HfO2, sheet by DFT (PBE) => E_vac − E_VBM 7.88 eV